Computed values

DFT-LDA predicts that tetragonal Ba₂SH₂ (I4/mmm, tetragonal) has a hole eff. mass (directional harmonic avg.) of 0.673 mₑ. MS1 predicts that MgTiRhIn (F-43m) has a hole eff. mass (directional harmonic avg.) of 0.835 mₑ. r2SCAN meta-GGA gives orthorhombic Mg₂InPN₄ (Pmn2₁, orthorhombic) (remark: doubtful) a hole eff. mass (directional harmonic avg.) of 1.665 mₑ. r2SCAN+D3(BJ)-ATM predicts that monoclinic Mg₂CdTeSe₂ (P2₁, monoclinic) has a hole eff. mass (directional harmonic avg.) of 0.498 mₑ and a highest Γ-point phonon frequency of the simulation cell of 291.1 cm^-1. GLLB-SC predicts that rhombohedral MgZnO₂ (R3m, rhombohedral) ((0001) biaxial strain, ε = +2%) (remark: doubtful) has a hole eff. mass (directional harmonic avg.) of 0.875 mₑ. r2SCAN meta-GGA gives triclinic In₂AlGaS₄ (P1, triclinic) a hole eff. mass (directional harmonic avg.) of 0.371 mₑ. DFT-LDA predicts that Al2B4N5P (R3) has a hole eff. mass (directional harmonic avg.) of 1.178 mₑ. GGA-PBEsol predicts that cubic LaPtSb (F4̄3m, cubic) (remark: doubtful: the gap is so narrow that the bands may be inverted) has a hole eff. mass (directional harmonic avg.) of 0.072 mₑ. r2SCAN meta-GGA gives tetragonal SrCaNb₂N₂O₄ (I4mm, tetragonal) a hole eff. mass (directional harmonic avg.) of 0.733 mₑ and a highest Γ-point phonon frequency of the simulation cell of 937.9 cm^-1. r2SCAN+D3(BJ) predicts that monoclinic La₂B₂O₄SeS (Cm, monoclinic) has a hole eff. mass (directional harmonic avg.) of 0.543 mₑ. r2SCAN meta-GGA predicts that orthorhombic In₄AlSbP₄ (Imm2, orthorhombic) has a hole eff. mass (directional harmonic avg.) of 0.190 mₑ, a highest Γ-point phonon frequency of the simulation cell of 416.0 cm^-1 and a formation energy referenced to the Imm2 phases of In₄AlSb₅ and In₄AlP₅ of 28.24 meV atom⁻¹. GGA-PBEsol predicts that monoclinic LuScS₂O₆ClF (Pm, monoclinic) has a hole eff. mass (directional harmonic avg.) of 3.139 mₑ, a VRH shear modulus G of 23.45 GPa, a Hill-averaged Young's modulus of 61.07 GPa, a highest Γ-point phonon frequency of the simulation cell of 1030 cm^-1, an isotropic Poisson ratio (VRH) of 0.302 and a polycrystalline longitudinal sound velocity of 4.721 km/s. AM05 gives B7N2P4As (R3m) a hole eff. mass (directional harmonic avg.) of 0.330 mₑ. optPBE-vdW predicts that monoclinic AgCuGa₂S₂Te₂ (C2, monoclinic) (remark: doubtful: the gap is so narrow that the bands may be inverted) has a hole eff. mass (directional harmonic avg.) of 0.109 mₑ. LAK gives tetragonal Rb₂SeI₄ (I4/mmm, tetragonal) a hole eff. mass (directional harmonic avg.) of 3.740 mₑ. r2SCAN meta-GGA gives Na2ScInI6 (R3) a hole eff. mass (directional harmonic avg.) of 2.534 mₑ.